Simulation summary

SevenNet-0 (machine-learned potential) gives hexagonal BiNi2Sb (#187) a B_0 of 104 GPa.
GFN1-xTB (tight binding) predicts that rhombohedral ordered GaP0.5As0.25Sb0.25 (#160) (remark: doubtful: the cell is unstable against strain in DFT) has a B_0 of 62 GPa.
MACE-MPA-0 (machine-learned potential) predicts that tetragonal Ir2TiTa (#123) has a B_0 of 267 GPa.
PET-OMat-S (machine-learned potential) gives tetragonal MoIrK2O6 (#123) a B_0 of 162 GPa.
revPBE predicts that tetragonal HfGeN2 (#123) has a B_0 of 179 GPa.
PET-MAD-S 1.6 (machine-learned potential) predicts that wurtzite SiC (from an initial WZ structure) has a B_0 of 206 GPa. As measured, SiC (β (cubic), F-43m) has a bulk modulus of 224 GPa.
r²SCAN+rVV10 gives Heusler TaRu2Al (Fm-3m) a B_0 of 266 GPa.
LDA predicts that cubic Ru (#225) has a B_0 of 357 GPa. Experiment gives Ru (P63/mmc) a bulk modulus of 320 GPa.
MACE-MPA-0 (machine-learned potential) gives tetragonal PtCo2Fe2 (#107) (remark: doubtful: it relaxed to a cell whose proportions differ from the given one's by over 8%) a B_0 of 203 GPa.
GGA-PBE predicts that orthorhombic ordered Nb0.5Ta0.5 (#65) has a B_0 of 181 GPa.
SevenNet-l3i5 (machine-learned potential) gives trigonal Zn6S5Te (#156) a B_0 of 63 GPa.
MACE-MPA-0 (machine-learned potential) predicts that monoclinic ordered Mg0.25Cd0.5Zn0.25O (#6) has a B_0 of 103 GPa.
MACE-MPA-0 (machine-learned potential) gives rhombohedral MnBO3 (#148) a B_0 of 130 GPa.
PET-MAD-S 1.6 (machine-learned potential) gives trigonal ordered W0.25Mo0.75N (#164) a B_0 of 281 GPa.
SevenNet-l3i5 (machine-learned potential) gives Y3AlN4 (Pm) a B_0 of 121 GPa.
SevenNet-l3i5 (machine-learned potential) predicts that Sc2V2IrCu (P4/mmm) has a B_0 of 113 GPa.